Calculated properties

triclinic Hg₂CeRbI₈ (space group P1̄) was studied in r2SCAN+U, where its average Bader volume of Rb equals 31.5 Å³, its average Bader volume of Ce equals 22.6 Å³, its average Bader volume of Hg equals 28.6 Å³ and its average Bader volume of I equals 54.4 Å³.
tetragonal AlInZn₂Sr (space group I4mm) was studied in r2SCAN, where its average Bader volume of Sr equals 20.1 Å³, its average Bader volume of Zn equals 22.3 Å³, its average Bader volume of In equals 30.1 Å³ and its average Bader volume of Al equals 17.9 Å³.
cubic Fe₄O₁₆As₃ (space group P4̄3m) was studied in r2SCAN+U, where its average Bader volume of Fe equals 6.8 Å³, its average Bader volume of As equals 8.0 Å³ and its average Bader volume of O equals 15.6 Å³.
Within r2SCAN+U, monoclinic NpPb₂RbCl₈ (space group P2/m) is found to have an average Bader volume of Rb of 27.9 Å³, an average Bader volume of Pb of 25.7 Å³, an average Bader volume of Np of 21.4 Å³ and an average Bader volume of Cl of 35.9 Å³.
Within r2SCAN, rhombohedral AmOF (space group R3̄m) is found to have an average Bader volume of Am of 17.5 Å³, an average Bader volume of O of 13.8 Å³ and an average Bader volume of F of 12.9 Å³.
Within r2SCAN, tetragonal SnPd₂Y₅ (space group I4/mcm) is found to have an average Bader volume of Y of 19.0 Å³, an average Bader volume of Pd of 32.3 Å³ and an average Bader volume of Sn of 44.8 Å³.
Within r2SCAN+U, monoclinic Li₂FeAsO₇C (space group P2₁/m) is found to have an average Bader volume of Li of 3.6 Å³, an average Bader volume of Fe of 7.9 Å³, an average Bader volume of C of 3.5 Å³, an average Bader volume of As of 7.5 Å³ and an average Bader volume of O of 16.2 Å³.
Within r2SCAN+rVV10, rhombohedral ordered LaTe₀.₇₅S₀.₂₅ (space group R3̄m) is found to have an average Bader volume of La of 24.4 Å³, an average Bader volume of Te of 41.8 Å³ and an average Bader volume of S of 29.1 Å³.
Within r2SCAN+U, trigonal TiFeBa₂O₆ (space group P3m1) is found to have an average Bader volume of Ba of 21.2 Å³, an average Bader volume of Fe of 7.0 Å³, an average Bader volume of Ti of 6.9 Å³ and an average Bader volume of O of 12.5 Å³.
cubic PbRb₄Ge₃Br₁₂ (space group Im3̄m) was studied in r2SCAN+rVV10, where its average Bader volume of Rb equals 32.9 Å³, its average Bader volume of Pb equals 22.7 Å³, its average Bader volume of Ge equals 16.7 Å³ and its average Bader volume of Br equals 40.2 Å³.
tetragonal Pt₅PdCa₈ (space group I4̄) was studied in r2SCAN, where its average Bader volume of Ca equals 14.0 Å³, its average Bader volume of Pd equals 35.3 Å³ and its average Bader volume of Pt equals 37.2 Å³.
monoclinic CrNdOS₂ (space group C2/m) was studied in r2SCAN, where its average Bader volume of Nd equals 16.9 Å³, its average Bader volume of Cr equals 9.5 Å³, its average Bader volume of O equals 12.0 Å³ and its average Bader volume of S equals 23.0 Å³.